Computed values

| crystal | space group | case | lab value | theory | remark | result |
|---|---|---|---|---|---|---|
| white tin (tin) | - | (100) face, slab thickness = 14.8 Å | Sn (I41/amd): mean surface energy 0.673 J/m² (at melting point, in vacuum, zero creep) | CHGNet 0.3.0 (machine-learned potential) | - | γ$_{surf}$ 0.16 J/m² |
| rhombohedral ordered Hg$_{0.5}$Zn$_{0.5}$Te | R3m, No. 160 | (11$\bar{2}$0) face, slab thickness = 11.1 Å | - | r²SCAN+D4 | - | CBM depth below vacuum 4.04 eV |
| orthorhombic Al$_{2}$SiO$_{5}$ | Cmcm, No. 63 | - | Al2SiO5 (sillimanite, Pnma): formation enthalpy -2587.8 kJ/mol (298 K) | DFT-PBE | doubtful: it includes the strain energy of another functional's geometry | ΔH$_{f}$ -2.80 eV atom⁻¹ |
| monoclinic MgCd$_{2}$S$_{2}$Se | Cm, No. 8 | P$_{\mathrm{S}}$ center (next to 3 Cd and 1 Mg), at a (11$\bar{2}$0) biaxial strain of -2.4% (ordered structure's axes), site fraction 1/8 | - | PET-OMat-S (machine-learned potential) | - | substitutional energy 2.26 eV |
| monoclinic ordered Sn$_{0.2}$Ge$_{0.4}$Si$_{0.4}$ | Cm, No. 8 | As$_{\mathrm{Si}}$ center (site 3 of 4), site fraction 1/12 | - | PW91 | doubtful: it includes the strain energy of another functional's geometry | substitutional energy -0.01 eV |
| triclinic Ga$_{2}$BSbP$_{2}$ | P1, No. 1 | - | - | PET-MAD-S 1.6 (machine-learned potential) | - | isotropic aggregate V$_{P}$ 5.881 km s⁻¹; transverse elastic wave velocity in the polycrystal 3.572 km s⁻¹; θ$_{D}$^el 440.0 K |
| baddeleyite (zirconium dioxide) | - | (001) face, slab thickness = 8.0 Å | ZrO2 (monoclinic, P21/c): mean surface energy 3.4 J/m² (surface enthalpy, anhydrous surface, averaged over facets, calorimetry on nanoparticles) | CHGNet 0.3.0 (machine-learned potential) | - | γ$_{surf}$ 0.91 J/m² |
| InTe | Fm-3m | (001) surface, 18.5 Å film | - | DFT-PBE | - | work function φ 4.24 eV |